{"formula": "Mg2ScZn", "sg": "F-43m", "case": "neutral Mg vacancy (next to 4 Mg and 4 Zn), 32-atom cell, from the pure elements", "xc": "r2SCAN meta-GGA", "remark": "doubtful", "energy of formation [eV]": 0.9}
{"formula": "ReMn3O6", "sg": "P21/c", "case": "(010) facet, 5.2 Å film", "xc": "r2SCAN+rVV10", "remark": "not the ground state; doubtful: the result may have an error that comes from the set-up or the analysis", "maximum spin magnetic moment on a single atom [μ_B]": 4.102}